DFT results

| crystal | symmetry | system | theory | WF [eV] |
|---|---|---|---|---|
| tetragonal La3Ni2B2N3 | I4/mmm, tetragonal | (110)-oriented surface, treated as non-magnetic | r2SCAN meta-GGA | 2.51 |